Computed values

Compound; Space group; Method; Result
PaCmO4; #166; DFT (r2SCAN); "electron density of states mass 7.7 m_e; effective density of conduction states at 300 K 5.4e+20 per cm³; distance to the next conduction band of its spin 0.00 eV; hole mass 11 m_e; hole density of states mass 12 m_e; effective density of valence states at 300 K 1e+21 per cm³"
Sr3MgIr8; #160; DFT (r2SCAN); states at the Fermi level 0.74 per eV per atom
Pd3PtB; #74; DFT (r2SCAN); "absorption of a small sphere in water (400 to 700 nm) 21 μm²/μm³; absorption of a small sphere in water (700 to 1350 nm) 4.5 μm²/μm³"
TiSnF6; #12; DFT (r2SCAN); "mean Bader charge (Ti) 2.55 e; mean Bader charge (Sn) 1.76 e; mean Bader charge (F) -0.72 e"